When Ga1 Pt1 Zr4 (#97) is calculated with PET-OMAD-S (machine-learned potential), the K_0 is 116 GPa.

When Co2 Mn1 Pd9 (#123) is calculated with PET-OMat-S (machine-learned potential), the K_0 is 150 GPa.

We ran SevenNet-0 (machine-learned potential) on VMn2Sn (P4/mmm) and found that its K_0 is 119 GPa.

When NbSe (Cmcm) is calculated with MACE-MPA-0 (machine-learned potential), the K_0 is 165 GPa.

We ran Stillinger-Weber (force field) on HgZn5S5Se (P3m1) and found that its K_0 is 82 GPa.

Experiment gives Sb (rhombohedral, R-3m) a bulk modulus of 38.2 GPa. We ran PET-OMAD-S (machine-learned potential) on Sb (Pm-3m) and found that its K_0 is 62 GPa.

When As1 Cd1 Ge1 P1 Sn1 (#1) is calculated with PET-MAD-S 1.6 (machine-learned potential), the K_0 is 56 GPa.

We ran SevenNet-0 (machine-learned potential) on InGa5Sb3As3 (Pmm2) and found that its K_0 is 44 GPa.